DFT results

Crystal & Space group & Case & Functional & Remark & Result \\
\hline
diamond cubic silicon & Fd-3m & substitutional Co atom, charge-neutral, 1 unpaired spin & PBEsol (partly with r2SCAN force constants) + T-matrix and Boltzmann transport & the same calculation in r2SCAN missed its lab check; leaves out scattering by the defect's spin or reorientation; rough, as its electronic state depends on the k-points & lattice heat conductivity for 1 × 10¹⁷ defects per cubic centimetre at 300 K 129 W/(m K); κ$_{lat}$(300 K) at a defect concentration of 1×10¹⁸ cm⁻³ 117 W/(m K); κ$_{lat}$(300 K) at a defect concentration of 1×10¹⁹ cm⁻³ 86.3 W/(m K); phononic thermal conductivity at 300 K with 1 × 10²⁰ defects per cubic centimeter 40.8 W/(m K) \\
gaseous Sn(SH)4 & - & name: tetrakis(sulfanyl)tin & ωB97M-V without VV10//ωB97X-D3(BJ) & not checked against measurements & static electronic polarizability (α$_{xx}$ + α$_{yy}$ + α$_{zz}$)/3 19.2 Å^3 \\
β-Si3N4 & P63/m & Ge on Si's site, charge 0, atom: N with 2 Si at 1.72 Å and 1 Ge at 1.82 Å, 1.8 Å from the defect & r2SCAN ΔSCF & such values missed their lab check & N 1s core-level shift relative to the same site in the perfect crystal -0.03 eV; N 1s core-level binding energy shift relative to the average over N sites in the perfect crystal 0.07 eV; N 1s BE shift due to initial-state effects, relative to the same lattice site in the pristine bulk 0.14 eV; screening contribution to the N 1s binding-energy shift with respect to the corresponding site in the pristine crystal -0.17 eV \\
InGaZnO$_4$ (IGZO) & P2/m & S-for-O substitution, Ga and Zn ordered in rows, charge +1, spin 1/2, on the O site with 2 Ga and 2 Zn at a mean 2.03 Å, about Cs symmetry, nucleus: Ga with 3 O at 1.82 to 1.89 Å and 1 S at 2.25 Å, 2.25 Å from the atom with the most spin, mean of 2 alike & PBEsol on HSE06 geometries & this charge is never the stable one; the isotropic part lacks core polarization & A$_{iso}$(⁶⁹Ga) -28.8 MHz; ⁶⁹Ga anisotropic hyperfine parameter b (A∥ = a + 2b) -0.78 MHz \\
I2 on Si-terminated tetragonal MoSi$_2$(112) & - & - & r2SCAN+rVV10//rev-vdW-DF2 & the same calculation in rev-vdW-DF2 missed its lab check & E$_{ads}$ (negative if bound) -1.38 eV; ΔE$_{form}$ (ref. HI(g) and H$_2$(g)) -1.29 eV \\
a-InGaO (In:Ga = 1:5) & - & In atom (bonded to 5 O at 2.07 to 2.37 Å), melt-quench model no. 1, without defects & LAK on r2SCAN geometries & such values missed their lab check, which had only other elements; a learned potential made the glass & QCC C_Q for In-115 389 MHz \\
bare W(110) & - & H2O adsorbed on a full inhibitor layer of acetic acid (bound by AcOH → C2H3O2* + ½ H2; 7.4 per nm²), 1.48 nm² cell, gas at 10 Pa & transition-state theory on rev-vdW-DF2//r2SCAN+rVV10 & r2SCAN+rVV10 missed its lab check on layers' densities and losses & log10 θ$_{mol}$,eq (fractional, non-reactive) at 250 °C -10.6 \\
dissociative electron ionisation of an isolated AsHF$_2$ molecule into AsHF⁺, atomic fluorine and 2 outgoing electrons & - & - & B2GP-PLYP-D3(BJ)//ωB97X-D3(BJ) & not checked against measurements & thermochemical threshold E$_{th}$(0 K) 13.80 eV \\
the aqueous equilibrium [Ni(H2O)6]²⁺ + I⁻ ⇌ [NiI(H2O)5]⁺ + H2O & - & - & ωB97M-V/SMD//B3LYP-D4 with 12 explicit outer waters & this method missed its lab check; the method's mean absolute error on like measurements is 1.8 log units & log10 of the association constant at 25 °C -1.6; standard Gibbs free energy of reaction at 25 °C 8.9 kJ/mol \\
CH$_3$CH$_2$CH$_2$C(ads) → CH$_3$CH$_2$CHC(ads) + H(ads) on TiN(100) with mixed N/Ti termination & - & - & harmonic transition-state theory on rev-vdW-DF2 & this method missed its lab check on barriers & log10 k$_{fwd}$ (s⁻¹) at 200 °C 3.8; log10 k$_{fwd}$ (s⁻¹) at 300 °C 5.4; log10 k$_{fwd}$ (s⁻¹) at 400 °C 6.5; base-10 logarithm of the per-site reverse rate constant in s⁻¹ at 300 °C and unit coverages 8.6 \\
gas-phase dissociation Et2S2 → CH3CH2S + CH3CH2S & - & parent molecule: diethyl disulfide & CCSD(T)//ωB97X-D3(BJ) & not checked against measurements & BDE(0 K) 2.76 eV \\
S at the Σ5 (210)[001] symmetric tilt grain boundary in fcc Cu & - & 1.17 solute atoms per nm² & DFT (PBEsol) & the same calculation in r2SCAN missed its lab check & minimum segregation energy over all sites, relative to the most stable bulk Cu site (negative if bound) -1.08 eV \\
Lu7Te & Cmcm & r2SCAN structure, axes a < b < c & r2SCAN meta-GGA & a lower, magnetic state may exist & a-axis ρ₀λ figure of merit in the constant-mean-free-path approximation 13.1 ×10⁻¹⁶ Ω m²; (ρ₀λ)_b, constant mean free path 61.6 ×10⁻¹⁶ Ω m²; resistivity–mean free path product for transport along c, constant-λ approximation 64.2 ×10⁻¹⁶ Ω m²; resistivity-mean free path product ρλ in the constant-λ approximation (from the orientationally averaged conductivity) 27.7 ×10⁻¹⁶ Ω m² \\
formation of Ti(CH$_3$)* and CH$_4$* from Ti(CH$_3$)$_2$* and H* on the silicon-terminated TiSi(210) surface (indexed with b < c < a) & - & - & r2SCAN+rVV10//rev-vdW-DF2 & this method puts whole depositions too far uphill & reaction energy at infinite separation of the adsorbed species 0.34 eV \\
gaseous TaCl5(AsH3) & - & name: (arsine)pentachlorotantalum & r2SCAN-D4//ωB97X-D3(BJ) & not checked against measurements; DFT may falsely share the charge between the ion's pieces & adiabatic IP (cation fragments into a weakly bound complex) 9.07 eV \\
SiO$_2$(101) (α-cristobalite) with a surface hydroxyl density of 4.9 nm⁻² in the form of single silanols & - & etch step (*NH)2(*O)SiF + HF(g) + H2O(g) → (*NH)(*O)SiF2···*NH2 + H2O(g) (HF adding across the Si-N back bond, with H2O as the proton's relay; NH in place of two of the site's O neighbours), cell area 1.63 nm² & ωB97M-V//r2SCAN+rVV10 & r2SCAN+rVV10 missed its lab check on barriers; a better way to the gas may need less & overall energy barrier, desorption included (largest energy rise from any state to any later state) 0.94 eV \\